We ran PET-OMat-S (machine-learned potential) on MgPt2Ga (I4/mmm) (remark: without LO-TO splitting) and found that its highest Γ-point phonon frequency is 292 cm^-1.
When BaIn$_{2}$Te$_{3}$Se (C2, monoclinic) is calculated with r²SCAN, the effective mass of electrons is 0.30 m₀.
When PdNb2S4Te2 (C2/m) is calculated with MGGAC, the density of states within about 0.4 eV of the Fermi energy is 0.203 states/eV per atom.
We ran SCAN on LaTaN2O (Fmm2) and found that its V/N is 13.2 Å³/atom.